Calculated properties

r2SCAN+rVV10 predicts that NaSbTe2 (R-3m) has a field gradient Vzz (Na) of -0.157 ×10²¹ V/m², a field gradient's asymmetry (Na) of 0.00, a quadrupole coupling size (Na) of 0.395 MHz, a highest NQR line (Na) of 0.198 MHz, a field gradient Vzz (Sb) of 1.72 ×10²¹ V/m² and a field gradient's asymmetry (Sb) of 0.00. r2SCAN gives La3Rh2PdIn3 (P-62m) a field gradient Vzz (Pd) of 1.94 ×10²¹ V/m², a field gradient's asymmetry (Pd) of 0.00, a quadrupole coupling size (Pd) of 30.9 MHz, a highest NQR line (Pd) of 9.28 MHz, a field gradient Vzz (In) of 1.24 ×10²¹ V/m² and a field gradient's asymmetry (In) of 0.76.